1. PdNa2C2 in P-3m1, at 10 GPa: r²SCAN me* 0.19 mₑ
2. lithium bismuthate (LiBiO3) in R-3c: revTPSS me* 0.49 mₑ
3. HgK4P2 in R-3m: SCAN me* 0.32 mₑ
4. inverse spinel magnesium orthostannate in Imma: LAK me* 0.32 mₑ
5. ordered Mg0.25Cd0.75S in Amm2: GGA-PBE me* 0.16 mₑ
6. ZrSi5C6 in P3m1: GGA-PBEsol me* 0.31 mₑ
7. Zn2Pb3Mg3S8 in C2/m: LDA (remark: doubtful) me* 0.30 mₑ
8. ordered Sc0.25In0.25Al0.5N in P2/m: WC (remark: doubtful) me* 0.53 mₑ
9. gray elemental selenium: r2SCAN+D3(BJ) me* 0.22 mₑ
10. ordered In0.4Ga0.4Al0.2As in C2: PBEsol+D3(BJ) (remark: doubtful: the gap is so narrow that the bands may be inverted) me* 0.02 mₑ
11. ordered Hf0.75Zr0.25O2 in P-42m: LDA me* 0.85 mₑ
12. rocksalt burnt lime in Fm-3m, at 0.5 GPa: r2SCAN+D4 me* 0.56 mₑ; vs experiment: CaO (phase not stated) at ambient pressure: electron mass 0.68 m_e (700 to 800 K, polaron, Hall mobility)
13. ZrHf2SiO8 in R3m: r²SCAN me* 1.34 mₑ
14. ordered W0.75Mo0.25Se2 in Pmm2: LDA (remark: doubtful) me* 0.70 mₑ
15. ordered Ge0.125Si0.875C in P3m1, -2.25% uniaxial strain along [0001], other dimensions held: r²SCAN me* 0.34 mₑ
16. GeSi3O8 in C2: optB88-vdW me* 0.57 mₑ
17. ordered In0.25Ga0.75Se0.75S0.25 in P3m1: PBE+D3 me* 0.12 mₑ
18. Sn2InLiO6 in Pmm2: GGA-PBEsol me* 0.22 mₑ
19. AlGa2In3N6 in P3m1, +4.5% shear strain between [11-20] and [1-100]: GGA-PBE me* 0.09 mₑ
20. ordered W0.25Mo0.75S2 in Imm2: LDA (remark: doubtful) me* 0.55 mₑ
21. ordered Sn0.375Si0.625 in C2/c: GGA-PBE (remark: doubtful) me* 0.15 mₑ
22. ordered Ca0.5Sr0.5HfO3 in Amm2: revPBE me* 0.74 mₑ
23. Pb5CdS4Se2 in C2/m: GGA-PBE (remark: doubtful) me* 0.23 mₑ
24. cubic perovskite rubidium lead trichloride: r²SCAN me* 0.28 mₑ